With r²SCAN molecular dynamics, we obtain for the recoil ejection of H from the surface of β-Si3N4(0001) with 6.0 Si-H and 6.0 NH per nm² (single recoil event of 4.375 eV, outermost H knocked outward at 0° to the surface normal, 1 H-Si bond to the substrate, 1.50 nm² supercell at 0 K) a local magnetic moment in the atomic spheres of the H at 1.94 fs of 0.00 μ_B, a local magnetic moment in the atomic spheres of the H at 4.3 fs of 0.00 μ_B, a local magnetic moment in the atomic spheres of the H at 7.55 fs of 0.26 μ_B, a local magnetic moment in the atomic spheres of the H at 11.97 fs of 0.32 μ_B and a local magnetic moment in the atomic spheres of the H at 17.65 fs of 0.35 μ_B.
Calculations on the recoil ejection of H from the surface of Si(100)-(2×1), with one H on each dimer atom, then modified (added HCl: 2.5 per nm²) (kick along the outward normal to the H atom, which has 1 H-Si bond to the surface and lies 0.32 Å below the highest atom, 1.18 nm² cell at 0 K, one trajectory after a recoil of 4.171 eV) with r²SCAN molecular dynamics yield a local magnetic moment in the atomic spheres of the H at 1.96 fs of 0.00 μ_B, a local magnetic moment in the atomic spheres of the H at 4.27 fs of 0.00 μ_B, a local magnetic moment in the atomic spheres of the H at 7.42 fs of 0.28 μ_B, a local magnetic moment in the atomic spheres of the H at 11.76 fs of 0.34 μ_B and a local magnetic moment in the atomic spheres of the H at 19.39 fs of 0.38 μ_B.